HSE06 run on Al_Si near the interface of the SiO2-capped polar faces of Al0.25Ga0.75N, 2.4 Å into a-SiO2 from interface 1, where SiO2 meets the metal-polar (0001) face of Al0.25Ga0.75N, site with 4 bonds to O (remark: one site in one model; involves a charge at which the stack's own anions bond to each other; this method missed its lab check) finished: ε(+1/0) − E_VBM, Al0.25Ga0.75N = 0.09 eV, trap depth below the Al0.25Ga0.75N conduction band edge, +1/0 transition = 3.63 eV, Fermi level above the amorphous SiO2 VBM at which charge states +1 and 0 have equal formation energy = 1.09 eV, depth of the (+1/0) defect level below the conduction band edge of amorphous SiO2 = 6.38 eV
HISS run on interstitial H near Si3N4-covered polar faces of Al0.25Ga0.75N, in amorphous Si3N4, 5.7 Å from interface 2 with N-face Al0.25Ga0.75N(000-1), bonded to 1 N in charge state +1 and to 1 Si in charge state -1 (remark: one site in one model; one charge is only metastable; its rebonding leaves an atom further out short of a bond; the H stays a proton, with its electrons on the stack's own atoms; the same calculation in HSE06 missed its lab check) finished: ε(+1/0) − E_VBM, Al0.25Ga0.75N = 4.97 eV
HSE06 run on Si on Ga's site with added H near the interface of Al2O3 on Al0.25Ga0.75N(0001), 3.4 Å deep in Al0.25Ga0.75N, interface 1, Ga-face (0001) Al0.25Ga0.75N/Al2O3 (remark: one site in one model; a metastable level; the passivant doesn't stay bonded at the defect; this method missed its lab check) finished: ε(+2/+1) − E_VBM, Al0.25Ga0.75N = 3.01 eV, ε(+1/0) − E_VBM, Al0.25Ga0.75N = 2.25 eV